We ran GGA-PBEsol on ScTaH2 (Pmmm, No. 47) (-0.75% biaxial strain in the (001) plane, {001} in the parent tetragonal cell) and found that its lattice parameter along the a axis is 2.998 Å, its length of lattice vector b is 3.001 Å and its cell length c is 4.912 Å. When P substituting for N in AlN (F-43m) (1 in 27) is calculated with r²SCAN, the lattice parameter along the a axis is 4.411 Å, the mean dopant-site bond length (CN = 4) is 2.169 Å and the per-atom volume change ΔV/V0 is 2.881 %. When a 2D slab of GeSb2Se2Te2 is calculated with r²SCAN, the lattice parameter along the a axis is 4.118 Å and the thickness between the outermost atoms is 10.80 Å. We ran GGA-PBE on O at the N position (O_N) (next to 4 Ga) in GaAlNP (P3m1, No. 156) (biaxial ε∥ = +0.8% on (0001), 25% O) and found that its lattice parameter along the a axis is 3.548 Å, its cell length c is 11.67 Å, its mean dopant-site bond length (CN = 4) is 2.101 Å and its per-atom volume change ΔV/V0 is 0.122 %. When MoCoNi3Si7 (R3m, No. 160) is calculated with r²SCAN, the lattice parameter along the a axis is 3.777 Å and the cell length c is 38.54 Å. When N at the O position (N_O) (1-fold site) in CdSeO3 (Pnma, No. 62) (doped with 8.33% nitrogen) is calculated with GGA-PBEsol, the lattice parameter along the a axis is 6.291 Å, the length of lattice vector b is 8.114 Å, the cell length c is 5.334 Å, the average nearest-neighbor distance at the doped site is 1.754 Å and the per-atom volume change ΔV/V0 is 0.771 %. When Mg substituting for K in K2TaNbO6 (Fm-3m) (1 in 6) is calculated with GGA-PBE, the lattice parameter along the a axis is 8.036 Å, the mean dopant-site bond length (CN = 12) is 2.771 Å and the per-atom volume change ΔV/V0 is -0.692 %. When Zr2Co2PSb (R3m, No. 160) is calculated with GGA-PBE, the lattice parameter along the a axis is 4.170 Å and the cell length c is 20.56 Å. We ran GGA-PBEsol on N substituting for O in CeRuPO (P4/nmm) (12.5% N) and found that its lattice parameter along the a axis is 3.973 Å, its cell length c is 7.861 Å, its mean dopant-site bond length (CN = 4) is 2.276 Å and its per-atom volume change ΔV/V0 is 0.112 %. We ran GGA-PBE on As substituting for Se (site 1 of 2) in Zn3SSe2 (P3m1) (1 in 8) and found that its lattice parameter along the a axis is 3.961 Å, its cell length c is 9.838 Å, its mean dopant-site bond length (CN = 4) is 2.431 Å and its per-atom volume change ΔV/V0 is -0.282 %. We ran GGA-PBEsol on InGaP2 (P3m1, No. 156) and found that its lattice parameter along the a axis is 3.986 Å, its cell length c is 6.593 Å, its D_calc is 4.512 g cm⁻³, its average distance from each atom to its closest neighbor is 2.405 Å and its average distance d_avg from P to the 4 nearest atoms is 2.453 Å. When Cl at the S position (Cl_S) (site 1 of 4) in W3S4Se2 (Cm, No. 8) (doped with 8.33% chlorine) is calculated with PBE+D3(BJ), the lattice parameter along the a axis is 12.53 Å, the length of lattice vector b is 3.189 Å, the cell length c is 9.628 Å, the mean dopant-site bond length (CN = 3) is 2.487 Å and the per-atom volume change ΔV/V0 is -0.006 %. When S at the N position (S_N) in GeSi2N4 (I41/amd, No. 141) (1/16 substitution) is calculated with r²SCAN, the lattice parameter along the a axis is 5.671 Å, the cell length c is 8.036 Å, the mean dopant-site bond length (CN = 4) is 2.218 Å and the per-atom volume change ΔV/V0 is 5.299 %. We ran r²SCAN on Ga substituting for Li in LiPd7 (Fm-3m) (1 in 4) and found that its lattice parameter along the a axis is 7.776 Å, its mean dopant-site bond length (CN = 12) is 2.737 Å and its per-atom volume change ΔV/V0 is 0.447 %. When Sr3Ca3Hg4 (Amm2, No. 38) is calculated with GGA-PBEsol, the lattice parameter along the a axis is 4.383 Å, the length of lattice vector b is 12.14 Å and the cell length c is 12.12 Å. When Zn substituting for Al (site 1 of 2) in InGaAlP3 (P3m1) (1 in 6) is calculated with GGA-PBEsol, the lattice parameter along the a axis is 3.941 Å, the cell length c is 19.45 Å, the mean dopant-site bond length (CN = 4) is 2.366 Å and the per-atom volume change ΔV/V0 is -0.451 %.